Calculations on Ag2NiGeSe4 (space group I-4) (spins ferromagnetic) with DFT (LDA) yield a net magnetic moment of 0.00 μB per atom.

With DFT (PBEsol), we obtain for Cd2Zn3S3Se2 (space group R3m) (+0.8% uniaxial strain along [0001]) a lattice constant a of 3.984 Å, a lattice constant c of 49.65 Å, a density of 4.927 g/cm³, a mean distance to the nearest neighbour of 2.396 Å, a shortest distance from Zn to its first shell of neighbours of 2.315 Å and a longest distance from Zn to its first shell of neighbours of 2.448 Å.

Calculations on Ag2Pd2SbAs (space group P4mm) with hybrid DFT (HSE06) yield a formation energy of -0.18 eV per atom.

With DFT (PBEsol), we obtain for Rh2V (space group I4/mmm) (keeping the CrRh2 lattice) a density of states within about 0.2 eV of the Fermi level of 1.110 states/eV per atom, a mean Fermi velocity of 4.169 10⁵ m/s, a shear modulus (Hill average) of 124.1 GPa, a Young's modulus (Hill average) of 329.5 GPa, an elastic constant C11 of 545.9 GPa and an elastic constant C12 of 145.1 GPa.

With HSE12s, we obtain for Pb3MoO6 (space group C2/m) (-3% biaxial strain in the (001) plane) a computed band gap of 2.16 eV.

Calculations on AlZn2Cu5 (space group I4/mmm) with vdW-DF2 yield a volume of 13.5 Å³ per atom.

Calculations on InRuNbSc (space group P4mm) (ε_[100] = +0.8%, uniaxial) with LAK yield a density of states within about 0.2 eV of the Fermi level of 0.722 states/eV per atom and a mean Fermi velocity of 2.611 10⁵ m/s.

With DFT (PBEsol), we obtain for Ti3NiPt2 (space group R3m) a formation energy of -0.36 eV per atom.

Calculations on InNi2 (space group Fd-3m) with PET-OMat-S (machine-learned potential) yield a formation energy of -0.04 eV per atom.

Calculations on Ta7V (space group Pmmm) (+1.6% biaxial strain in the (100) plane) with PET-OMat-S (machine-learned potential) yield a volume of 17.9 Å³ per atom.

Calculations on Ti4N2O5 (space group I4cm) with DFT (r2SCAN) yield a hole mass (harmonic mean over directions) of 0.780 m_e.

With revPBE0, we obtain for ZnCd2Te3 (space group P3m1) a computed band gap of 2.42 eV.

With r2SCAN+D3(BJ)-ATM, we obtain for C6H4F4Br2P2 (space group P-1) a static dielectric constant of 3.2.

With hybrid DFT (HSE06), we obtain for ordered PtSe0.125S0.875 (space group P1) a volume of 17.3 Å³ per atom.

Calculations on TiCo5 (space group Cm) (+1.5% biaxial strain in the (010) plane) with DFT (PBEsol) yield a density of states within about 0.2 eV of the Fermi level of 0.958 states/eV per atom, a spin polarisation near the Fermi level of -28.48 %, a largest spin moment on one atom of 1.321 μB, an energy relative to the unstrained cell of 4.812 meV/atom and a mean in-plane stress, positive in tension of 4.824 GPa.

With hybrid DFT (HSE06), we obtain for ordered W0.75Mo0.25O3 (space group I4mm) (3 GPa) a computed smallest direct gap of 1.496 eV.